DFT results

Formula  Symmetry  Theory  Remark  Result
Na3NiO3  P-1  r²SCAN+U  -  largest spin moment within a sphere 1.84 μB
Ho2CuB8O16  Pbam, orthorhombic  DFT (r2SCAN)  4f levels left out  gap slope with pressure -7.4 meV/GPa; calculated gap slope with log volume 0.96 eV; calculated least direct gap slope with log volume 0.96 eV; hydrostatic bulk modulus 130 GPa
YFe6Al6  Immm, orthorhombic  DFT (r2SCAN)  -  mean Bader charge (Y) 1.57 e; mean Bader charge (Fe) -1.12 e; mean Bader charge (Al) 0.86 e
ZrIn2  Pnma, orthorhombic  DFT (r2SCAN)  -  mean Bader charge (Zr) 1.07 e; mean Bader charge (In) -0.54 e
Y3S4  I4/mmm, tetragonal  DFT (r2SCAN)  -  interband ε2 (0.5 eV) 1.1; interband ε2 (0.75 eV) 0.33; interband ε2 (1 eV) 0.12; interband ε2 (1.25 eV) 0.05; interband ε2 (1.5 eV) 0.04; interband ε2 (2 eV) 0.82
Ru2GaAs  P4/mmm, tetragonal  DFT (r2SCAN)  -  plasma frequency 6.32 eV; rms Fermi velocity 9.71 ×10⁵ m/s; resistivity times mean free path 12.2 ×10⁻¹⁶ Ω m²; lowest plasma frequency 5.37 eV; highest plasma frequency 6.74 eV; resistivity times mean free path along best axis 10.7 ×10⁻¹⁶ Ω m²
CrCoPt2  P4/mmm, tetragonal  DFT (r2SCAN)  -  mean Bader charge (Cr) 1.07 e; mean Bader charge (Co) 0.47 e; mean Bader charge (Pt) -0.77 e
Sr2InSn3  Cm  DFT (r2SCAN)  -  formation energy -0.54 eV/atom
YMnAlS4  Imma, orthorhombic  DFT (r2SCAN)  -  energy above hull 75 meV/atom; cohesive energy 4.82 eV/atom; density 3.32 g/cm³
K2BaSrI6  R3, rhombohedral  r²SCAN+rVV10  -  mean Bader basin volume (K) 23.1 Å³; mean Bader basin volume (Ba) 29.8 Å³; mean Bader basin volume (Sr) 20.8 Å³; mean Bader basin volume (I) 60.7 Å³
Rh2SnBi  Pmc21, orthorhombic  DFT (r2SCAN)  -  colour CIELAB (L*) 78; colour CIELAB (a*) 1; colour CIELAB (b*) 4; colour CIELAB (C*) 4
Ca2Cu3ZnGa4  P-4m2, tetragonal  DFT (r2SCAN)  -  mean Bader charge (Ca) 1.40 e; mean Bader charge (Cu) -0.56 e; mean Bader charge (Zn) -0.17 e; mean Bader charge (Ga) -0.24 e
CdAlBiTe  R3m, rhombohedral  r²SCAN+rVV10  -  electron mass (in the ab plane) 0.033 m_e; electron mass (along c) 0.065 m_e
MnF3  P321, trigonal  r²SCAN+U shifted to the HSE06 gap  -  calculated onset above band gap 0.02 eV; onset of direct absorption at 10 per μm 3.16 eV; direct absorption at 589 nm 0.00 per μm; efficiency of an ideal solar cell 0.5 μm thick by direct absorption 8.4 %
Mg2BiSe  R-3m  DFT (r2SCAN)  -  permittivity at 633 nm (ε1) 0.59; permittivity at 633 nm (ε2) 8.0
YPd4Ge  Pmma, orthorhombic  DFT (r2SCAN)  -  plasma frequency 3.33 eV; rms Fermi velocity 5.02 ×10⁵ m/s; resistivity times mean free path 23.4 ×10⁻¹⁶ Ω m²; lowest plasma frequency 2.34 eV; highest plasma frequency 3.78 eV; resistivity times mean free path along best axis 17.4 ×10⁻¹⁶ Ω m²
C16H15BrN2O2  Cc  r²SCAN + spin-orbit coupling  -  valence spin splitting 0.00 meV; conduction spin splitting 0.00 meV
Ni2IrSn  P4/mmm, tetragonal  DFT (r2SCAN)  -  bulk modulus 210 GPa
C6H5IO  P21/c, monoclinic  r²SCAN+rVV10  -  density 2.51 g/cm³
HfCuAu  I4mm, tetragonal  DFT (r2SCAN)  -  calculated band gap with spin-orbit coupling 0.00 eV
Ag7Zn2Al2  Imm2, orthorhombic  DFT (r2SCAN)  -  mean Bader charge (Ag) -0.41 e; mean Bader charge (Zn) 0.24 e; mean Bader charge (Al) 1.20 e
WMo14Al  P4/mmm, tetragonal  DFT (r2SCAN)  -  resistivity times mean free path along worst axis 14.1 ×10⁻¹⁶ Ω m²
CaY3Zn4  P4/mmm, tetragonal  DFT (r2SCAN)  -  states at the Fermi level per eV per atom of its element (Ca 3d) 0.45; states at the Fermi level per eV per atom of its element (Y 4d) 0.91; states at the Fermi level per eV per atom of its element (Zn 3d) 0.011
ordered ScIn0.2Al0.8  P4/mmm, tetragonal  DFT (r2SCAN)  -  absorption of a small sphere in water (400 to 700 nm) 15 μm²/μm³; absorption of a small sphere in water (700 to 1350 nm) 3.3 μm²/μm³